Computed values

orthorhombic CaIrSn2 (space group Cmcm) by r2SCAN meta-GGA => ΔEf -0.64 eV per atom
trigonal Zr3PtS8 (space group P-3m1) by vdW-DF2 => ΔEf -1.45 eV per atom
cubic Ni2CuZn (space group Fm-3m) by HSE06 hybrid DFT => ΔEf -0.08 eV per atom
tetragonal LiTiPb2O6 (space group I4/m) by DFT (PBEsol) => ΔEf -1.61 eV per atom